First-principles data

With r2SCAN+U, we obtain for Mn3F7 (Cc) a net magnetic moment of 0.0 μB/atom.

With r²SCAN, we obtain for KHg2In (Fm-3m) a net magnetic moment of 0.0 μB/atom.

Calculations on CsBr2F (P4/mmm) with r2SCAN+rVV10 yield a net magnetic moment of 0.0 μB/atom.

With r2SCANh, we obtain for β-Fe2O(PO4) a net magnetic moment of 0.0 μB/atom.

With r²SCAN, we obtain for KNaTi2O4 (R-3m) (remark: the magnetic order is undecided) a net magnetic moment of 0.0 μB/atom.

With PBE, we obtain for YNiAl5Si (R3m) a net magnetic moment of 0.0 μB/atom.

Calculations on Co2WSi (Cm) with r²SCAN yield a net magnetic moment of 0.3 μB/atom.

With r²SCAN, we obtain for Mo2MnCo2Ga (R-3m) a net magnetic moment of 0.8 μB/atom.

Calculations on AcAuNb2O7 (P4/mmm) with r²SCAN yield a net magnetic moment of 0.0 μB/atom.

With PBE, we obtain for Ta4RuB4 (Immm) a net magnetic moment of 0.0 μB/atom.

Calculations on K2CuFeI6 (P2_1/c) with r2SCAN+rVV10 yield a net magnetic moment of 0.0 μB/atom.

Calculations on Sc2ZrO2S2 (P6_3/mmc) with r²SCAN yield a net magnetic moment of 0.0 μB/atom.

With r²SCAN, we obtain for KSrCd4 (Imm2) a net magnetic moment of 0.0 μB/atom.

With optB86b-vdW, we obtain for Rh4SbTe7 (R3) a net magnetic moment of 0.0 μB/atom.

Calculations on LiTbMgHg4 (Amm2) with r²SCAN (remark: 4f moments left out) yield a net magnetic moment of 0.0 μB/atom.

Calculations on RhBi3 (Pnma) with r²SCAN yield a net magnetic moment of 0.0 μB/atom.

With r2SCAN+U, we obtain for CdCl2-type CoCl2 (remark: the magnetic order is undecided) a net magnetic moment of 0.0 μB/atom.

With PBE, we obtain for Cu5In4S9 (C2) a net magnetic moment of 0.0 μB/atom.

With r²SCAN, we obtain for NaCu5S6 (R-3m) a net magnetic moment of 0.0 μB/atom.

Calculations on KTi2F7 (I4/mmm) with r²SCAN yield a net magnetic moment of 0.0 μB/atom.

With PBEsol, we obtain for Y2CuO4 (Cmce) a net magnetic moment of 0.0 μB/atom.

Calculations on Li2EuSiSe4 (I-42m) with r²SCAN yield a net magnetic moment of 0.0 μB/atom.

With PBE, we obtain for Cs3VO4 (Pmmn) a net magnetic moment of 0.0 μB/atom.

Calculations on Li2Nd (I4/mmm) with r2SCAN+rVV10 (remark: 4f moments left out) yield a net magnetic moment of 0.0 μB/atom.

Calculations on Ag4TiTe4 (I-42m) with r2SCAN+rVV10 yield a net magnetic moment of 0.0 μB/atom.

Calculations on RbPdF4 (P4/mmm) with r²SCAN yield a net magnetic moment of 0.0 μB/atom.

Calculations on K5Cu3Br9 (Cm) with r2SCAN+rVV10 yield a net magnetic moment of 0.0 μB/atom.

Calculations on CrSeCl (Pnma) with PBE yield a net magnetic moment of 0.0 μB/atom.

Calculations on AlMoSCl4 (C2/c) with r2SCAN+U+rVV10 yield a net magnetic moment of 0.0 μB/atom.

With r2SCAN+rVV10, we obtain for K2PbO3 (C2/m) a net magnetic moment of 0.0 μB/atom.

With PBE, we obtain for TaNbNi2B2 (Pmn21) a net magnetic moment of 0.0 μB/atom.

With r2SCAN+U, we obtain for KV2O4 (Pnma) a net magnetic moment of 0.4 μB/atom.